{"formula": "TaVO₄", "sg": "I4₁md, No. 109", "case": "fixed TaNbO₄ cell", "xc": "DFT-PBE", "D(E) averaged from about 0.4 eV below to about 0.4 eV above E_F [states/eV per atom]": 0.335, "spin polarization P close to the Fermi level [%]": 97.13, "largest on-site spin moment [μB]": 2.053}
{"formula": "InBiS", "sg": "P3m1, No. 156", "xc": "DFT-PBE", "D(E) averaged from about 0.4 eV below to about 0.4 eV above E_F [states/eV per atom]": 0.415}
{"formula": "HfTi₂N₃", "sg": "C2/m, No. 12", "xc": "DFT-PBE", "D(E) averaged from about 0.4 eV below to about 0.4 eV above E_F [states/eV per atom]": 0.385, "relative energy E_rel (reference: P2/m ordering) [meV/atom]": 0.048}
{"formula": "Hf₂ZrNbO₈", "sg": "Pmm2, No. 25", "case": "biaxial ε_∥ = +2.4%, (010) plane", "xc": "SCAN", "remark": "doubtful", "D(E) averaged from about 0.4 eV below to about 0.4 eV above E_F [states/eV per atom]": 0.255}
{"formula": "La₃Ti₂FeO₉", "sg": "P4/mmm, No. 123", "case": "pressurized to 16 GPa", "xc": "DFT (r2SCAN)", "D(E) averaged from about 0.4 eV below to about 0.4 eV above E_F [states/eV per atom]": 0.196}
{"formula": "WMo2ReS8", "sg": "Pmm2", "xc": "r2SCAN+rVV10", "D(E) averaged from about 0.4 eV below to about 0.4 eV above E_F [states/eV per atom]": 0.244}
{"formula": "TaCoAl₂", "sg": "Fmmm, No. 69", "case": "ε_[010] = -0.8%, uniaxial", "xc": "DFT-PBEsol", "D(E) averaged from about 0.4 eV below to about 0.4 eV above E_F [states/eV per atom]": 0.934, "largest on-site spin moment [μB]": 0.968, "strain energy [meV/atom]": 0.650, "uniaxial stress σ (positive in tension) [GPa]": -1.893}
{"formula": "Th₃Cd₅", "sg": "Cmcm, No. 63", "xc": "DFT-PBEsol", "D(E) averaged from about 0.4 eV below to about 0.4 eV above E_F [states/eV per atom]": 0.956}
{"formula": "Nb₂AsP", "sg": "Cm, No. 8", "case": "ε_[100] = -3%, uniaxial", "xc": "DFT-PBE", "D(E) averaged from about 0.4 eV below to about 0.4 eV above E_F [states/eV per atom]": 0.277}
{"formula": "Zn₃SeTe₂", "sg": "C2/m, No. 12", "xc": "DFT (LDA)", "D(E) averaged from about 0.4 eV below to about 0.4 eV above E_F [states/eV per atom]": 0.316}
{"formula": "TiTaC₂", "sg": "P2/m, No. 10", "case": "uniaxial [001] strain of +1.5%, laterally clamped", "xc": "DFT (r2SCAN)", "D(E) averaged from about 0.4 eV below to about 0.4 eV above E_F [states/eV per atom]": 0.275, "strain energy [meV/atom]": 4.123, "uniaxial stress σ (positive in tension) [GPa]": 8.309}
{"formula": "GeSi5C5Sn", "sg": "P3m1", "case": "+1.2% biaxial strain in the (0001) plane", "xc": "rev-vdW-DF2", "D(E) averaged from about 0.4 eV below to about 0.4 eV above E_F [states/eV per atom]": 0.158, "strain energy [meV/atom]": 4.955, "average in-plane stress (tensile positive) [GPa]": 5.055}
{"formula": "stage-2 lithiated graphite (LiC₁₂)", "case": "ε_[1-100] = +1.2%, uniaxial", "xc": "PBE+D3(BJ)", "D(E) averaged from about 0.4 eV below to about 0.4 eV above E_F [states/eV per atom]": 0.129, "strain energy [meV/atom]": 3.582, "uniaxial stress σ (positive in tension) [GPa]": 11.31}
{"formula": "Co₃Ag", "sg": "I4/mmm, No. 139", "case": "spin-unpolarized", "xc": "LAK", "D(E) averaged from about 0.4 eV below to about 0.4 eV above E_F [states/eV per atom]": 1.885}
{"formula": "Ir₁₁Ni", "sg": "P-6m2, No. 187", "xc": "DFT (LDA)", "D(E) averaged from about 0.4 eV below to about 0.4 eV above E_F [states/eV per atom]": 1.301}
{"formula": "WMo3N2", "sg": "Cm", "case": "-4.5% biaxial strain in the (001) plane", "xc": "DFT-PBE", "D(E) averaged from about 0.4 eV below to about 0.4 eV above E_F [states/eV per atom]": 0.533, "strain energy [meV/atom]": 67.17, "average in-plane stress (tensile positive) [GPa]": -21.23}
{"formula": "TaNbP₂", "sg": "Pmm2, No. 25", "xc": "DFT-PBE", "D(E) averaged from about 0.4 eV below to about 0.4 eV above E_F [states/eV per atom]": 0.233}
{"formula": "PdNi₇Ge₇Si", "sg": "Pm, No. 6", "case": "biaxial ε_∥ = +1.6%, (001) plane", "xc": "MS2", "D(E) averaged from about 0.4 eV below to about 0.4 eV above E_F [states/eV per atom]": 0.320}
{"formula": "WMo₃SeTe₇", "sg": "Pm, No. 6", "xc": "DFT-PBEsol", "D(E) averaged from about 0.4 eV below to about 0.4 eV above E_F [states/eV per atom]": 0.350}
{"formula": "TiMo₂SnSe₈", "sg": "C2/m, No. 12", "xc": "DFT-PBE", "D(E) averaged from about 0.4 eV below to about 0.4 eV above E_F [states/eV per atom]": 0.496}
{"formula": "GaAl₅N₅P", "sg": "P3m1, No. 156", "xc": "DFT (LDA)", "D(E) averaged from about 0.4 eV below to about 0.4 eV above E_F [states/eV per atom]": 0.083}
{"formula": "Ta₃VO₈", "sg": "P2/m, No. 10", "case": "biaxial ε_∥ = +1%, (001) plane", "xc": "DFT (r2SCAN)", "D(E) averaged from about 0.4 eV below to about 0.4 eV above E_F [states/eV per atom]": 0.345, "spin polarization P close to the Fermi level [%]": 46.20, "largest on-site spin moment [μB]": 2.335}
{"formula": "NbZr₂Ta₅Si₄", "sg": "Cmm2, No. 35", "xc": "DFT-PBEsol", "D(E) averaged from about 0.4 eV below to about 0.4 eV above E_F [states/eV per atom]": 0.597}
{"formula": "V₂WMoS₈", "sg": "Pmm2, No. 25", "case": "biaxial ε_∥ = -0.75%, (010) plane", "xc": "r2SCAN+rVV10", "remark": "doubtful", "D(E) averaged from about 0.4 eV below to about 0.4 eV above E_F [states/eV per atom]": 0.430}
{"formula": "Pt₄B₃", "sg": "C2/c, No. 15", "case": "fixed Ni₄B₃ cell", "xc": "DFT (r2SCAN)", "D(E) averaged from about 0.4 eV below to about 0.4 eV above E_F [states/eV per atom]": 0.206}
{"formula": "Li₂Pd₃SeO₈", "sg": "R-3m, No. 166", "xc": "r2SCAN+rVV10", "D(E) averaged from about 0.4 eV below to about 0.4 eV above E_F [states/eV per atom]": 0.382}
{"formula": "Ga₂AlN₂P", "sg": "P3m1, No. 156", "xc": "DFT-PBEsol", "D(E) averaged from about 0.4 eV below to about 0.4 eV above E_F [states/eV per atom]": 0.067}
{"formula": "GeYGa₃Te₇", "sg": "P3m1, No. 156", "xc": "DFT (LDA)", "D(E) averaged from about 0.4 eV below to about 0.4 eV above E_F [states/eV per atom]": 0.378}
{"formula": "Mo₅B₂Si T2 phase", "case": "+2.4% equibiaxial strain in (001), other strain components zero", "xc": "r2SCAN+SOC", "D(E) averaged from about 0.4 eV below to about 0.4 eV above E_F [states/eV per atom]": 0.624}
{"formula": "RuNi3Si8", "sg": "P4/mmm", "xc": "WC", "D(E) averaged from about 0.4 eV below to about 0.4 eV above E_F [states/eV per atom]": 0.258}
{"formula": "NbWMo₂S₈", "sg": "Pmm2, No. 25", "case": "ε_[010] = -3%, uniaxial", "xc": "vdW-DF-C09", "D(E) averaged from about 0.4 eV below to about 0.4 eV above E_F [states/eV per atom]": 0.238}
{"formula": "MoGe₂C₃", "sg": "P6₃mc, No. 186", "case": "fixed MoSi₂C₃ cell", "xc": "DFT (r2SCAN)", "D(E) averaged from about 0.4 eV below to about 0.4 eV above E_F [states/eV per atom]": 0.220}